Calculated properties

According to r2SCAN+rVV10, Cs3BAs2 (C2/c, #15) (300 K) has a lattice thermal conductivity along the a axis of 0.45 W m-1 K-1, a lattice contribution to the b-axis thermal conductivity of 0.34 W m-1 K-1 and a κL along c of 0.44 W m-1 K-1. According to r2SCAN meta-GGA, CoNi7Si8 (P-1) (at 600 K) (remark: metallic, and in good metals electrons carry most of the heat; the lattice part leaves out scattering by electrons, so may be too high) has a lattice thermal conductivity along the a axis of 5.2 W m-1 K-1, a lattice contribution to the b-axis thermal conductivity of 5.1 W m-1 K-1 and a κL along c of 4.9 W m-1 K-1. At the r2SCAN+rVV10 level, MnPd2O6 (P-31m, #162) (300 K) shows a lattice thermal conductivity along the a axis of 160 W m-1 K-1, a lattice contribution to the b-axis thermal conductivity of 160 W m-1 K-1 and a κL along c of 6.6 W m-1 K-1. At the r2SCAN+rVV10 level, olivine-type CaYbInS4 (300 K) shows a lattice thermal conductivity along the a axis of 2.5 W m-1 K-1, a lattice contribution to the b-axis thermal conductivity of 4.2 W m-1 K-1 and a κL along c of 3.7 W m-1 K-1. At the r2SCAN meta-GGA level, CuInAl4Se8 (C2, #5) (300 K) shows a phonon thermal conductivity of 5.2 W m-1 K-1, a lattice contribution to thermal conductivity in the isotopically pure limit of 5.3 W m-1 K-1, a κph with boundary scattering for 100 nm grains of 2.5 W m-1 K-1, a thermal diffusivity of the lattice of 3.4 mm²/s, an isochoric volumetric heat capacity of 1.53 MJ/(m³ K) and a heat-capacity-weighted anharmonic linewidth-to-frequency ratio in percent of 1.3. According to r2SCAN meta-GGA, Ba3Sc2O6 (I4/mmm, #139) (600 K) has a phonon thermal conductivity of 2.4 W m-1 K-1, a lattice contribution to thermal conductivity in the isotopically pure limit of 2.4 W m-1 K-1, a κph with boundary scattering for 100 nm grains of 2.0 W m-1 K-1, a thermal diffusivity of the lattice of 1.0 mm²/s, an isochoric volumetric heat capacity of 2.36 MJ/(m³ K) and a heat-capacity-weighted anharmonic linewidth-to-frequency ratio in percent of 6.3. According to r2SCAN+U, CoTi2O2(PO4)2 (P21/c) (at 300 K) has a phonon thermal conductivity of 4.7 W m-1 K-1, a lattice contribution to thermal conductivity in the isotopically pure limit of 4.7 W m-1 K-1, a κph with boundary scattering for 100 nm grains of 3.6 W m-1 K-1, a thermal diffusivity of the lattice of 2.0 mm²/s, an isochoric volumetric heat capacity of 2.38 MJ/(m³ K) and a heat-capacity-weighted anharmonic linewidth-to-frequency ratio in percent of 1.8. According to r2SCAN+rVV10, GaAlSe3 (Cc, #9) (300 K) has a lattice thermal conductivity along the a axis of 6.3 W m-1 K-1, a lattice contribution to the b-axis thermal conductivity of 5.1 W m-1 K-1 and a κL along c of 7.3 W m-1 K-1.